1. CrC₁₆S₇F₄₈ (space group Cm, No. 8): r2SCAN+rVV10 density ρ 2.44 g/cm^3
2. LiIrSi₂O₆ (space group C2/c, No. 15): r2SCAN density ρ 5.50 g/cm^3, ΔE vs. competing phases 112 meV atom⁻¹, cohesive energy per atom 5.79 eV atom⁻¹
3. Co₄Ga₃Ge (space group Im-3m, No. 229): r2SCAN density ρ 9.17 g/cm^3, ΔE vs. competing phases 45 meV atom⁻¹, cohesive energy per atom 4.04 eV atom⁻¹, total DOS at the Fermi energy 0.25 per eV per atom
4. NaSr₅GeSe₅ (space group P-42m, No. 111): r2SCAN density ρ 4.25 g/cm^3, ΔE vs. competing phases 36 meV atom⁻¹, cohesive energy per atom 4.19 eV atom⁻¹
5. TaNbS (space group P4/mmm, No. 123): r2SCAN density ρ 9.67 g/cm^3, ΔE vs. competing phases 35 meV atom⁻¹, cohesive energy per atom 6.52 eV atom⁻¹, total DOS at the Fermi energy 0.57 per eV per atom
6. SrSmInS4 (space group Pnma): r2SCAN+rVV10 density ρ 4.89 g/cm^3
7. BaIn2Te4 (space group I-4): r2SCAN+rVV10 density ρ 5.42 g/cm^3, cohesive energy per atom 3.41 eV atom⁻¹
8. Fe20Ge3B6 (space group Fm-3m): r2SCAN density ρ 7.53 g/cm^3, ΔE vs. competing phases 80 meV atom⁻¹, cohesive energy per atom 5.00 eV atom⁻¹, total DOS at the Fermi energy 0.55 per eV per atom
9. Lu2Mn3O6 (space group P-1): r2SCAN density ρ 7.10 g/cm^3, ΔE vs. competing phases 113 meV atom⁻¹, cohesive energy per atom 5.90 eV atom⁻¹
10. V₃F₁₄ (space group I4/m, No. 87): r2SCAN+rVV10 density ρ 2.92 g/cm^3, ΔE vs. competing phases 60 meV atom⁻¹, cohesive energy per atom 4.54 eV atom⁻¹
11. GaAlIr₂Te₈ (space group Cm, No. 8): r2SCAN+D4 density ρ 7.17 g/cm^3, ΔE vs. competing phases 114 meV atom⁻¹
12. Tc₅FeRh₂ (space group Amm2, No. 38): r2SCAN density ρ 11.35 g/cm^3, ΔE vs. competing phases 81 meV atom⁻¹, cohesive energy per atom 5.95 eV atom⁻¹, total DOS at the Fermi energy 0.73 per eV per atom